Computed values

formula, space group, system, functional, remark, result
CuAsTe3, Cmc2_1, -, DFT (PBEsol), -, lowest optical phonon at the zone centre (negative if imaginary) 15.23 cm⁻¹
Co4NiCu2, R-3m, -, EAM (force field), -, volume 11 Å³/atom
MgScNiCu, F-43m, "zirconium at the scandium position (Zr_Sc), sublattice concentration 1/8", r2SCAN meta-GGA, -, density of states within about 0.4 eV of the Fermi level 0.631 states/eV per atom
InGaAl2P4, I-4, "neutral In interstitial, 32-atom cell, from the pure elements", TM, doubtful: it includes the strain energy of another functional's geometry, defect formation energy 4.4 eV
BaMn3As3, P63/m, "(0001) surface, 10.2 Å film", optB88-vdW, -, net moment 0.1 μB/atom
(100)-oriented FePtNi2 surface, I-4m2, film thickness 7.3 Å, r2SCAN+rVV10, -, surface energy 2.8 J/m2
BaRuV2O8, P-3m1, -, HSE06 hybrid DFT, -, largest spin moment on one atom 1.493 μB
Cu2MoSe4, I-42m, "2D sheet, 1 layer thick", r2SCAN meta-GGA, doubtful: it includes the strain energy of another functional's geometry, energy of formation -0.4 eV/atom
Fe2CoB2, P4/mbm, -, PBEsol+DMFT, -, largest lasting moment of a d shell in the paramagnet 0.882 μB; largest instantaneous moment of a d shell 1.896 μB; mass enhancement of the quasiparticles 2.306
orthorhombic iron disilicide, -, "lithium at the iron position (Li_Fe) (site 1 of 2), sublattice concentration 1/8", SevenNet-0 (machine-learned potential), -, substitution energy 1.7 eV
In2Ga4As3Sb3, P31m, "(10-10) surface, 6.4 Å film", HISS+SOC, -, calculated band gap 1.2 eV
Fe3Pt2Ni5, P4/mmm, "(110) surface, 3.7 Å film", HSE06 hybrid DFT, "doubtful: the run may have ended in a false, metastable or unconverged electronic or spin state", density of states within about 0.2 eV of the Fermi level 0.259 states/eV per atom; spin polarisation near the Fermi level -26.32 %; largest spin moment on one atom 3.407 μB
(110)-oriented VTiSi4 surface, F222, film thickness 6.0 Å, DFT (PBEsol), -, density of states within about 0.2 eV of the Fermi level 0.626 states/eV per atom; spin polarisation near the Fermi level 24.23 %; largest spin moment on one atom 1.045 μB
CaMnSb2, P4/nmm, -, r2SCAN+rVV10, not the ground state, spin polarisation near the Fermi level -21.02 %; largest spin moment on one atom 4.349 μB
(001)-oriented Li2TeS3 surface, P2_1/c, film thickness 7.7 Å, HSE06 hybrid DFT, -, electron affinity 4.1 eV
KBr2, C2/m, -, HSE06 hybrid DFT, -, calculated band gap 3.3 eV